Computed values

Calculations on Mg_Al in wurtzite aluminum antimonide in P6_3mc (growth conditions giving the lowest defect formation energy) with r2SCAN+rVV10 with HSE06 band edges yield an energy of formation for net charge 0 with the electron chemical potential at the VBM of 0.88 eV and an energy of formation for net charge -1 with the electron chemical potential at the VBM of 0.94 eV.

With r2SCAN with HSE06 band edges, we obtain for Mg_La in lanthanum zirconate in C2/m (growth conditions giving the lowest defect formation energy) an energy of formation for net charge +2 with the electron chemical potential at the VBM of 1.56 eV, an energy of formation for net charge 0 with the electron chemical potential at the VBM of 2.90 eV and an energy of formation for net charge -1 with the electron chemical potential at the VBM of 4.16 eV.